DFT results

crystal; symmetry; case; method; remark; electron work function [eV]
Nb₂Co₃Al(101̄0) surface; #194; 12.6-Å-thick slab; HSEsol; -; 4.36
AgCuAu₂Sn₂(1 0 0) surface; #71; 7.9-Å-thick slab; DFT (PBEsol); -; 4.44
BaPtGe₃(1 0 0) surface; #107; 6.8-Å-thick slab; BEEF-vdW; -; 3.79
Nb₆Mo₅Co(0 0 1) surface; #71; 20.2-Å-thick slab; r2SCAN meta-GGA; -; 4.59
TiCrC(112̄0) surface; #160; 10.3-Å-thick slab; WC; -; 3.31
Au₂AgAl(1 1 0) surface; #123; 6.6-Å-thick slab; HSE06 hybrid DFT; -; 4.55
AlB₃As₄(112̄0) surface; #160; 5.2-Å-thick slab; r2SCAN+SOC; -; 5.50
NbRuAu(1 0 0) surface; #63; 7.6-Å-thick slab; DFT (PBEsol); -; 4.25
TaRuRhGa; I-4m2; (100) surface, 10.3 Å film; r2SCAN+SOC; -; 4.65
Sc2Au2Zn3; -; (100) film, about 9 Å thick (on the ordered crystal's own axes); HISS; -; 3.70
Y₃Co₂Ni(1 1 0) surface; #123; 9.4-Å-thick slab; HSE12s; doubtful; 3.17
HfNbSnS₆; #149; two-dimensional crystal, 1 ML; WC; -; 5.77
Sc₆CN₂(1 0 0) surface; #12; 13.7-Å-thick slab; r2SCAN meta-GGA; -; 2.67
V₂MoMn; -; film with its surfaces parallel to the (110) planes, approximately 8 Å thick; optB86b-vdW; -; 4.86
TiIrO₄; -; film with its surfaces parallel to the (110) planes, thickness ≈ 9 Å, indexed as {100} in the underlying tetragonal cell, Se substituted for the outermost O; HSE06 hybrid DFT; -; 5.50
In5Te2Se2S; R3m; (11-20) surface, 8.3 Å film; SG4; -; 4.20
ScAgCuIn; F-43m; (110) surface, 9.2 Å film; HSE12; -; 4.13
WAl; -; film with its surfaces parallel to the (001) planes, approximately 12 Å thick, {100} in cubic notation; optB86b-vdW; -; 3.76
Y₂CuTe; -; film with its surfaces parallel to the (010) planes, thickness ≈ 11 Å, indices referred to the ordered cell, Se substituted for the outermost Te; HSE06 hybrid DFT; -; 3.08
MoNi2; -; (001) film, about 11 Å thick, with Si for the outermost Ni; r2SCAN meta-GGA; -; 5.10
ScRuIn(101̄0) surface; #189; 4.4-Å-thick slab; DFT-LDA; -; 3.88
Fe₅Pt₅Pd₂(1 0 0) surface; #12; 6.0-Å-thick slab; DFT (PBEsol); -; 4.85
Hf2Mo3Si4; P21/c; (010) surface, 13.4 Å film; r2SCAN+SOC; -; 3.80
HfPd₄Au₄(0 0 1) surface; #139; 3.9-Å-thick slab; BEEF-vdW; -; 5.07
HfTi₂Al₂(1 0 0) surface; #127; 11.1-Å-thick slab; mBEEF; -; 3.98
YHf2N3; P-3m1; (11-20) surface, 9.7 Å film; HSE06 hybrid DFT; -; 2.98
Sc₂RuCo(1 1 0) surface; #225; 8.8-Å-thick slab; HSE12s; -; 3.90
HfBiTe; #166; two-dimensional crystal, 4L; rev-vdW-DF2; -; 4.96
RbMo3Se3; P63/m; (0001) surface, 6.7 Å film; HLE16; -; 4.81
CoAg₃Zn₄(1 1 0) surface; #123; 4.0-Å-thick slab; HSE06 hybrid DFT; -; 4.06
HgP₂(112̄0) surface; #194; 8.2-Å-thick slab; DFT (PBEsol); -; 4.69
Rh₂In₃; -; film with its surfaces parallel to the (0001) planes, ~11 Å thick, outermost In replaced by Ga; HSE06 hybrid DFT; -; 4.60